First-principles data

[DFT-PBE] D022 VNi3 [I4/mmm, tetragonal]: density of states within about 0.2 eV of the Fermi level = 0.654 states/eV per atom, mean Fermi velocity = 2.753 10⁵ m/s
[DFT-PBE] NbPtSe4 [P2/m]: density of states within about 0.2 eV of the Fermi level = 0.614 states/eV per atom